Calculated properties

Q: What does r2SCAN+D3(BJ)-ATM+SOC give for a (10-10) slab of hexagonal Sc6IrAs2 (P-62m) (12.6 Å film)?
A: The average DOS within approximately ±0.2 eV of the Fermi level is 1.022 states/eV per atom.

Task: estimate the DFT (LDA) result for a (111) slab of cubic Zr6In2N (Fm-3m) (20.6 Å film).
Answer: average DOS within approximately ±0.2 eV of the Fermi level 1.253 states/eV per atom